{"compound": "orthorhombic SnMoO4", "space_group": "Pnna, #52", "method": "r2SCAN", "modulus of elasticity in shear [GPa]": 34, "Young's modulus E [GPa]": 87}
{"compound": "rhombohedral Pa2Fe3Co", "space_group": "R-3m, #166", "method": "r2SCAN", "modulus of elasticity in shear [GPa]": 36, "Young's modulus E [GPa]": 98}
{"compound": "orthorhombic Ag2BeSiO4", "space_group": "C2221, #20", "method": "r2SCAN", "modulus of elasticity in shear [GPa]": 41, "Young's modulus E [GPa]": 113}
{"compound": "monoclinic Y2NiGeO6", "space_group": "P21/c, #14", "method": "r2SCAN+U", "modulus of elasticity in shear [GPa]": 91, "Young's modulus E [GPa]": 236}